Computed values

PBEsol + dilute-defect thermodynamics gives orthorhombic LuSi [Cmcm] (Lu-rich by 0.2 at.%) (remark: the same calculation in r2SCAN missed its lab check on diffusion in compounds) an effective activation energy for Lu vacancy-mediated diffusion along the a axis at 300 °C (formation + migration) of 6.29 eV, a total effective activation energy Q<sub>a</sub> for diffusion parallel to the a axis by the Lu antisite/vacancy defect pair at 300 °C, sum of formation and migration terms of 3.61 eV, an effective activation energy for Lu interstitial-mediated diffusion along the a axis at 300 °C (formation + migration) of 5.54 eV and an effective activation energy for Si interstitial-mediated diffusion along the a axis at 300 °C (formation + migration) of 6.37 eV.